| formula | symmetry | method | result |
|---|---|---|---|
| rubidium gallium oxide RbGaO2 | No. 122 | r2SCAN shifted to the HSE06 gap | refractive index at long wavelengths 1.71; electronic permittivity 2.93; refractive index at 589 nm 1.73; birefringence at long wavelengths 0.025; birefringence at 589 nm 0.026; Abbe number 42 |
| Ag6F12Ge | No. 148 | r²SCAN | mean Bader basin volume (Ag) 18.4 Å³; mean Bader basin volume (Ge) 5.5 Å³; mean Bader basin volume (F) 13.5 Å³ |
| Hf-Ru-Rh compound Hf4Ru3Rh | No. 139 | r²SCAN | nearest neighbours (Hf–Ru) 2.80 Å; nearest neighbours (Hf–Rh) 2.81 Å |
| Cl3FK2Pt | No. 38 | r2SCAN+rVV10 | volume 24.4 Å³/atom |